First-principles data

At the HSE06 ΔSCF on r2SCAN geometries level, an O atom (neighbours Ga at 1.80 Å (which has 4 O), Ga at 1.90 Å (4 O), Zn at 2.01 Å (5 O); 3.42 Å from the defect) at an O vacancy holding two H (charge 0; as two H on metals; the missing O was bonded to 4 In; nearest metals In at 2.1 Å, In at 2.3 Å, In at 2.3 Å, In at 2.5 Å and Zn at 3.5 Å) in low-density a-InGaZnO<sub>4</sub> model with ρ = 5.53 g·cm⁻³ (remark: not checked against measurements; a learned potential made the glass; the structure isn't a minimum in HSE06) shows a core-level O 1s binding-energy shift (relative to its element's mean in the defect-free film) of -0.08 eV.